{"formula": "double perovskite Ba2NiMoO6", "xc": "r2SCAN+U", "magnetic moment [Bohr magnetons per atom]": 0.00}
{"formula": "Fe2 Sn2 Sr1", "sg": "Pmmn", "xc": "DFT (r2SCAN)", "Fermi-level density of states g(E_F) in the presence of SOC [per eV per atom]": 0.57}
{"formula": "lanthanum gallium garnet", "sg": "Ia-3d", "xc": "DFT (r2SCAN)", "energy separation between the two highest valence bands [eV]": 0.01}
{"formula": "GdCuPb", "sg": "P63mc", "xc": "DFT (r2SCAN)", "Gd 5d partial density of states at the Fermi level per eV per Gd atom": 0.20, "Gd 4f partial density of states at the Fermi level per eV per Gd atom": 0.012, "Cu 3d partial density of states at the Fermi level per eV per Cu atom": 0.028, "Pb 6s partial density of states at the Fermi level per eV per Pb atom": 0.003, "Pb 6p partial density of states at the Fermi level per eV per Pb atom": 0.075}
{"formula": "Cl1 Se1 Zr1", "sg": "Pmmn", "xc": "hybrid DFT (HSE06)", "calculated band gap [eV]": 0.00}
{"formula": "Cr1 Mo1 Te4", "sg": "P1", "xc": "r2SCAN+rVV10", "B_0 [GPa]": 32}
{"formula": "eta-carbide-type Ti3Cu3O", "xc": "DFT (r2SCAN)", "plasma frequency [eV]": 2.63, "root mean square (RMS) electron velocity on the Fermi surface [×10⁵ m/s]": 2.32, "interconnect figure of merit ρλ [×10⁻¹⁶ Ω m²]": 17.9, "transport spin polarisation [%]": 8}
{"formula": "Mo3 V13", "sg": "Amm2", "xc": "DFT (r2SCAN)", "avg. Bader charge (V) [e]": 0.24, "avg. Bader charge (Mo) [e]": -1.04}
{"formula": "Cu1 Rh1 Ti1 Zn1", "sg": "I-4m2", "xc": "DFT (r2SCAN)", "occupation n_3d per Zn atom": 9.9, "mean energy of the filled zinc 3d states measured from the Fermi level [eV]": -7.71}
{"formula": "Au1 Mg1 Sr2", "sg": "Amm2", "xc": "DFT (r2SCAN)", "first-neighbor distance r(Mg–Au) [Å]": 2.73, "first-neighbor distance r(Sr–Mg) [Å]": 3.40, "first-neighbor distance r(Sr–Au) [Å]": 3.46}
{"formula": "La5 Se1 Sn3", "sg": "P63/mcm", "xc": "DFT (r2SCAN)", "Fermi-level density of states [per eV per atom]": 0.47}
{"formula": "Co1 Ir1 Ni1 Rh1", "sg": "R3m", "xc": "DFT (r2SCAN)", "Co-projected spin moment magnitude from a calculation with spin-orbit coupling [μ_B]": 2.10, "Ni-projected spin moment magnitude from a calculation with spin-orbit coupling [μ_B]": 0.96, "Rh-projected spin moment magnitude from a calculation with spin-orbit coupling [μ_B]": 0.39, "Ir-projected spin moment magnitude from a calculation with spin-orbit coupling [μ_B]": 0.24}
{"formula": "rubidium hexafluoroplatinate(IV)", "sg": "P-3m1", "xc": "r2SCAN shifted to the HSE06 gap", "long-wavelength limit of the optical refractive index n_∞": 1.58, "high-frequency dielectric constant": 2.51, "optical constant n at 589 nm": 1.60, "birefringence Δn at long wavelengths": 0.029, "birefringence value (Δn) at λ = 589 nm": 0.031, "Abbe no.": 56, "measured": "refractive index 1.508 (single crystal, least principal value)"}
{"formula": "Ir1 Rh8", "sg": "I4/mmm", "xc": "DFT (r2SCAN)", "shear modulus μ [GPa]": 173, "E-modulus [GPa]": 433, "Poisson's ratio σ": 0.25, "crystallographic density D_x [g/cc]": 13.6, "hydrostatic bulk modulus [GPa]": 294, "universal anisotropy factor A_U": 0.25}
{"formula": "C5H6AgNO3", "sg": "P21/c", "xc": "r2SCAN+rVV10", "in-plane electron effective mass [m0]": 5.1, "density-of-states mass of conduction electrons [m0]": 4.2, "effective conduction band density of states (300 K) [cm^-3]": 2.2e+20, "energy separation to the next conduction band [eV]": 0.00, "effective mass (holes) [m0]": 19, "in-plane hole effective mass [m0]": 14}
{"formula": "As2 Cl3 Hg3 Tl1", "sg": "Pbcm", "xc": "r2SCAN+rVV10", "occupation n_6s per Tl atom": 2.0, "occupied Tl 6s band center relative to the valence band maximum [eV]": -3.44, "occupation n_6p per Tl atom": 0.9, "occupation n_5d per Hg atom": 9.9, "occupied Hg 5d band center relative to the valence band maximum [eV]": -6.17, "occupation n_4s per As atom": 1.7}